DFT results

## GeAsS (P-1, triclinic)
r²SCAN+rVV10 results
density ρ: 4.11 g/cm³
formation energy with respect to competing phases: 80 meV per atom
cohesive energy: 3.57 eV atom⁻¹

## TiLaO2N (I212121, orthorhombic)
r2SCAN results
density ρ: 6.29 g/cm³
formation energy with respect to competing phases: -4 meV per atom
cohesive energy: 6.81 eV atom⁻¹

## alpha-Mg
r2SCAN results
density ρ: 1.80 g/cm³
formation energy with respect to competing phases: -2 meV per atom
cohesive energy: 1.71 eV atom⁻¹
density of states at the Fermi energy: 0.36 per eV per atom
experiment: density = 1.7 g/cm³ (hcp, 293 K), cohesive energy = 1.55 eV per atom (298 K)

## Sr2Sb2O7 (Imma, orthorhombic)
r2SCAN results
density ρ: 5.86 g/cm³
formation energy with respect to competing phases: -51 meV per atom
cohesive energy: 4.90 eV atom⁻¹

## Bi2TeS2 (R-3m)
r²SCAN+rVV10 results
density ρ: 7.00 g/cm³
formation energy with respect to competing phases: 87 meV per atom
cohesive energy: 3.06 eV atom⁻¹

## Be2ZnS3 (Cc, monoclinic)
r2SCAN results
density ρ: 3.11 g/cm³
formation energy with respect to competing phases: 17 meV per atom
cohesive energy: 4.11 eV atom⁻¹

## chalcopyrite InAgSe2 (I-42d, tetragonal)
r²SCAN+rVV10 results
density ρ: 5.73 g/cm³
formation energy with respect to competing phases: -18 meV per atom
cohesive energy: 3.30 eV atom⁻¹
experiment: density = 5.81 g/cm³ (chalcopyrite, X-ray), cohesive energy = 3.122 eV per atom (heat of atomization)

## PbCa3Se4 (R-3m, rhombohedral)
r2SCAN results
density ρ: 4.94 g/cm³
formation energy with respect to competing phases: 13 meV per atom
cohesive energy: 4.30 eV atom⁻¹

## Sn3La7N2 (Cmmm, orthorhombic)
r2SCAN results
density ρ: 6.80 g/cm³
formation energy with respect to competing phases: 38 meV per atom
cohesive energy: 4.98 eV atom⁻¹
density of states at the Fermi energy: 0.56 per eV per atom

## Rh2O3 (Pbcn)
r2SCAN results
density ρ: 8.31 g/cm³
formation energy with respect to competing phases: -33 meV per atom
cohesive energy: 4.77 eV atom⁻¹
experiment: density = 8.35 g/cm³ (high-pressure orthorhombic, X-ray density)

## As2Te2S (R-3m, rhombohedral)
r²SCAN+D4 results
density ρ: 5.63 g/cm³
formation energy with respect to competing phases: 35 meV per atom

## Li2Mg3Si2 (R3m)
r2SCAN results
density ρ: 1.86 g/cm³
formation energy with respect to competing phases: 11 meV per atom
cohesive energy: 2.75 eV atom⁻¹

## Zn7Nb6 (R-3m, rhombohedral)
r2SCAN results
density ρ: 8.40 g/cm³
formation energy with respect to competing phases: -17 meV per atom
cohesive energy: 3.97 eV atom⁻¹
density of states at the Fermi energy: 0.35 per eV per atom

## Hf3BN2 (Cmcm)
r2SCAN results
density ρ: 13.24 g/cm³
formation energy with respect to competing phases: 46 meV per atom
cohesive energy: 7.39 eV atom⁻¹
density of states at the Fermi energy: 0.29 per eV per atom

## Bi2Sc2BaO (P4/mmm, tetragonal)
r²SCAN+rVV10 results
density ρ: 7.09 g/cm³
formation energy with respect to competing phases: 24 meV per atom
cohesive energy: 4.88 eV atom⁻¹
density of states at the Fermi energy: 0.15 per eV per atom

## Sr3WO6 (P21/c)
r2SCAN results
density ρ: 6.11 g/cm³
formation energy with respect to competing phases: 6 meV per atom
cohesive energy: 6.03 eV atom⁻¹

## Al3Ga2ZnTa2 (P-4m2, tetragonal)
r2SCAN results
density ρ: 8.64 g/cm³
formation energy with respect to competing phases: 19 meV per atom
cohesive energy: 4.52 eV atom⁻¹
density of states at the Fermi energy: 0.243 per eV per atom

## Ti4BN3 (Cmcm, orthorhombic)
r2SCAN results
density ρ: 5.20 g/cm³
formation energy with respect to competing phases: 43 meV per atom
cohesive energy: 6.59 eV atom⁻¹
density of states at the Fermi energy: 0.44 per eV per atom

## CdPo (F-43m, cubic)
r2SCAN results
density ρ: 6.90 g/cm³
formation energy with respect to competing phases: -205 meV per atom
density of states at the Fermi energy: 0.00 per eV per atom
experiment: density = 7.2 g/cm³ (sphalerite)

## PdMn5S8 (C2/m, monoclinic)
r2SCAN results
density ρ: 4.05 g/cm³
formation energy with respect to competing phases: 54 meV per atom
cohesive energy: 3.96 eV atom⁻¹
density of states at the Fermi energy: 0.32 per eV per atom

## SnPdSe2 (Pmn21, orthorhombic)
r²SCAN+rVV10 results
density ρ: 7.32 g/cm³
formation energy with respect to competing phases: 30 meV per atom
cohesive energy: 3.76 eV atom⁻¹
density of states at the Fermi energy: 0.23 per eV per atom

## InWO4 (P2/c)
r2SCAN results
density ρ: 8.33 g/cm³
formation energy with respect to competing phases: 73 meV per atom
cohesive energy: 5.63 eV atom⁻¹
density of states at the Fermi energy: 0.26 per eV per atom

## In2Ag2TeSe3 (C2, monoclinic)
r²SCAN+rVV10 results
density ρ: 5.80 g/cm³
formation energy with respect to competing phases: 8 meV per atom
cohesive energy: 3.23 eV atom⁻¹

## AuK2P (Cmcm, orthorhombic)
r2SCAN results
density ρ: 4.55 g/cm³
formation energy with respect to competing phases: -60 meV per atom
cohesive energy: 2.73 eV atom⁻¹